First-principles data

compound & symmetry & system & method & remark & result \\
\hline
V$_2$CrS$_4$Se$_2$ & P3m1 & $\mathrm{Br_{Se}}$ defect (site 2 of 2), 1 in 8 & r²SCAN+rVV10 & doubtful: the moment doesn't fit the electron count, so bands are partly filled on this k-mesh & net spin moment of the cell 16.69 μB; largest spin moment on one atom 2.741 μB \\
W$_6$Fe$_7$ μ phase & - & (10$\bar{1}$1) slab, 12.0 Å film & DFT-PBEsol & - & magnetic moment 0.46 μB/atom \\
antifluorite dipotassium polonide & - & - & r²SCAN+D4 & - & electron effective mass 0.27 m_e \\
CaAsSe$_3$ & P1 & $\mathrm{Sr_{Ca}}$ defect (next to 7 Se), 25% Sr & RS-DDH & - & calculated widest gap near the Fermi level 1.931 eV; calculated gap between filled and empty levels 1.931 eV \\
HfTa$_2$VC$_3$ & R3m & $\mathrm{Va_{C}}^{×}$ defect (next to 6 Ta), 28-atom cell & MS1 & - & density of states within about 0.4 eV of the Fermi level 0.487 states/eV per atom \\
Fe$_2$Co$_2$PtNi & P$\bar{3}$m1 & (10$\bar{1}$0) slab, 7.0 Å film & DFT-PBEsol & doubtful: the cells may differ in a second way, such as a distortion that only some of them made, so their differences needn't come from the stated change & work function 4.75 eV \\
Ge$_2$SeTe & R3m & - & DFT-HSE06 & - & formation energy -0.11 eV/atom \\
Sc2NiAs & Amm2 & (010) surface, 7.3 Å film & DFT (LDA) & doubtful: it includes the strain energy of another functional's geometry & surface energy 1.77 J/m2 \\
SrMg$_2$As$_2$ & P$\bar{3}$m1 & (11$\bar{2}$0) slab, 13.2 Å film & DFT-HSE06 & - & surface energy 0.83 J/m2 \\
CdHg$_2$S$_3$ & C2 & - & r²SCAN+D3(BJ) & - & lattice constant a 6.938 Å; lattice constant b 4.221 Å; lattice constant c 9.632 Å \\
HfAu$_5$ & Cmmm & (100) slab, 13.0 Å film & DFT-PBEsol & - & work function 4.92 eV \\
Ti$_4$Mo & P2$_1$/m & (100) slab, 8.9 Å film & DFT-HSE06 & - & work function 3.83 eV \\
Ag3AuS2 & C2/c & neutral O interstitial, 24-atom cell & DFT-r2SCAN & - & largest shift of a host atom 0.702 Å \\
PdAsS & P2$_1$3 & - & WC & doubtful: it includes the strain energy of another functional's geometry & formation energy -0.40 eV/atom \\
CaTi$_2$WO$_8$ & C2/m & (100) slab, 7.0 Å film & HISS & - & ionization potential 8.95 eV \\
Ta$_5$Rh & P4/mmm & (110) slab, 9.2 Å film & DFT-r2SCAN & - & density of states within about 0.2 eV of the Fermi level 0.941 states/eV per atom \\
MgZrNi$_2$Bi$_2$ & I$\bar{4}$2d & - & DFT-PBEsol & without LO-TO splitting & highest zone-center phonon 236 cm-1 \\
β-SeO2 & Pmc21 & V substituting for Se (site 2 of 2), 1 in 8 & DFT-r2SCAN & doubtful: it includes the strain energy of another functional's geometry & substitution energy -4.83 eV \\
HfTiPd$_2$Cu$_2$Al$_2$ & P$\bar{4}$m2 & - & DFT-PBEsol & - & density of states within about 0.4 eV of the Fermi level 0.443 states/eV per atom \\
Heusler NbCo$_2$Al & - & (110) slab, 6.3 Å film & DFT-r2SCAN & doubtful & work function 4.40 eV \\
MgCd$_3$S$_2$Te$_2$ & Cm & - & PET-MAD-S 1.6+D3(BJ) (machine-learned potential) & - & formation energy -0.86 eV/atom \\
Cr2Te2BrI & Pmm2 & sheet, 2 layers & DFT (LDA) & - & density of states within about 0.2 eV of the Fermi level 0.316 states/eV per atom; spin polarisation near the Fermi level 77.01 %; largest spin moment on one atom 3.105 μB \\
Na$_5$NpO$_6$ & C2/m & $\mathrm{v_{O}}^{×}$ defect (site 2 of 2), 36-atom cell & DFT-r2SCAN & - & net spin moment of the cell 2 μB; largest spin moment on one atom 1.022 μB \\
MgPtSn & P-62m & - & DFT (LDA) & - & density of states within about 0.4 eV of the Fermi level 0.363 states/eV per atom \\